DFT results

Calculations on tetragonal Pd9MoMg2 [P4/mmm] with r²SCAN yield a perceptual lightness L* of 83, a CIE a* of 1, a b* of 0.00 and a C* (CIELAB color) of 1.

Calculations on TcCl3 [R-3m] with r2SCAN+rVV10 yield a basal-plane hole effective mass of 21 m_0.

With r2SCAN+U, we obtain for trigonal NiRbSbF6 [P3] a mean Bader basin volume V_Bader of Rb of 26.8 Å3, a mean Bader basin volume V_Bader of Ni of 9.3 Å3, a mean Bader basin volume V_Bader of Sb of 18.9 Å3 and a mean Bader basin volume V_Bader of F of 15.6 Å3.

With r²SCAN, we obtain for Ni5AlSe8 [F-43m] a plasma frequency of 2.48 eV, an rms band velocity at the Fermi level of 3.47 ×10⁵ m/s, a bulk resistivity × electron mean free path of 30.5 ×10⁻¹⁶ Ω m² and a degree of transport spin polarisation of 100 %.

With r²SCAN, we obtain for orthorhombic CuPd3Sr4 [Pmm2] an average net Bader charge per Sr atom of 1.28 e, an average net Bader charge per Pd atom of -1.40 e and an average net Bader charge per Cu atom of -0.94 e.

Calculations on rhombohedral RuSiP3O11 [R-3c] with r²SCAN yield a basal-plane hole effective mass of 7.6 m_0.

Calculations on rhombohedral V2Ra3S8 [R-3m] with r2SCAN+rVV10 yield a V/N of 27.1 Å^3/atom.

With r2SCAN+rVV10, we obtain for tetragonal Ca2Cs3I2Br5 [I4/mmm] a 11 component of the elastic stiffness tensor in Voigt notation of 44.4 GPa, a 12 component of the elastic stiffness tensor in Voigt notation of 8.6 GPa, a 13 component of the elastic stiffness tensor in Voigt notation of 7.1 GPa, a 33 component of the elastic stiffness tensor in Voigt notation of 35.2 GPa, a 44 component of the elastic stiffness tensor in Voigt notation of 3.3 GPa and a 66 component of the elastic stiffness tensor in Voigt notation of 9.7 GPa.

With r²SCAN, we obtain for orthorhombic CoNbTa [Fmmm] a shortest Co–Co bond length of 2.49 Å, a shortest Ta–Co bond length of 2.58 Å and a shortest Nb–Co bond length of 2.62 Å.

With r²SCAN, we obtain for trigonal RuPdBaO6 [P312] a mean Ru spin moment together with the spin it induces in its surroundings of 1.99 μ_B.

Calculations on monoclinic NaCoCO7P [P21] with r2SCAN+U yield a mean Bader basin volume V_Bader of Na of 9.0 Å3, a mean Bader basin volume V_Bader of Co of 7.0 Å3, a mean Bader basin volume V_Bader of C of 3.3 Å3, a mean Bader basin volume V_Bader of P of 2.8 Å3 and a mean Bader basin volume V_Bader of O of 15.3 Å3.

Calculations on tetragonal In3Rh4Mn [P4/mmm] with r²SCAN yield a density of states at the Fermi energy of 0.19 per eV per atom.

Calculations on Y8IrGa2 [C2/m] with r²SCAN yield an Y 4d orbital occupancy per atom of 2.0, an E_F-referenced center of mass of the occupied Y 4d partial DOS of -1.45 eV, an Ir 5d orbital occupancy per atom of 8.1, an E_F-referenced center of mass of the occupied Ir 5d partial DOS of -2.84 eV, a Ga 4s orbital occupancy per atom of 1.2 and an E_F-referenced center of mass of the occupied Ga 4s partial DOS of -6.27 eV.

With r2SCAN+rVV10, we obtain for BaLuAgSe2S [Cmcm] a silver electric field gradient (V_zz) of -1.04 ×10²¹ V/m², an EFG asymmetry parameter η at the Ag site of 0.20, a barium electric field gradient (V_zz) of 1.75 ×10²¹ V/m², an EFG asymmetry parameter η at the Ba site of 0.73, an absolute value of the nuclear quadrupole coupling constant of barium of 9.97 MHz and a highest ν_NQR(Ba) of 5.41 MHz.

Calculations on monoclinic TaCuLi4O6 [C2] with r²SCAN yield an E_form of -2.20 eV/atom.

With r²SCAN, we obtain for Zr6MoTe2 [P-62m] a Te 5p orbital occupancy per atom of 4.2 and an E_F-referenced center of mass of the occupied Te 5p partial DOS of -5.11 eV.